CZr (P6$_{3}$/mmc, no. 194) | DFT-r2SCAN (remark: doubtful) | N(E) within ~0.4 eV of E$_{F}$: 0.173 states/eV per atom
MoReSe2S2, sheet | DFT-PBE | N(E) within ~0.4 eV of E$_{F}$: 0.423 states/eV per atom | enthalpy of mixing from the two-dimensional end members MoReS$_{4}$ and MoReSe$_{4}$ of the same structure type: -3.185 meV atom⁻¹
AlGa$_{2}$In$_{3}$N$_{6}$ (P3m1, no. 156), substitutional Zn impurity at the In site (site 1 of 3), 11.1% Zn-doped | DFT-PBEsol | unit-cell edge length a: 3.313 angstrom | cell parameter along the c axis: 16.40 angstrom | average nearest-neighbor distance at the 4-coordinate dopant site: 2.010 angstrom | volume change per atom: -1.822 %
galena (PbS) (Fm$\bar{3}$m, no. 225), (110) face, 6.3 Å thick layer | r2SCAN+rVV10 | surface energy σ: 0.79 J/m2